fluorinated rutile SnO2(110), with 4.7 terminal F and 4.7 bridging F per nm², recoil ejection of O from the surface, O knocked outward at 0° to the surface normal, starting 2.02 Å below the highest atom, 3 O-Sn bonds to the substrate, 1.29 nm² supercell at 0 K | r2SCAN molecular dynamics (remark: not checked against measurements; from the kinematics of one elastic head-on hit from behind, so not a sputtering threshold) | He ion energy required to give the threshold recoil in a head-on elastic collision 13.7 eV | Ne ion energy required to give the threshold recoil in a head-on elastic collision 8.90 eV | Ar ion energy required to give the threshold recoil in a head-on elastic collision 10.8 eV | Kr ion energy required to give the threshold recoil in a head-on elastic collision 16.3 eV | Xe ion energy required to give the threshold recoil in a head-on elastic collision 22.7 eV | electron energy E_e required to produce the threshold recoil in a head-on elastic collision 60.5 keV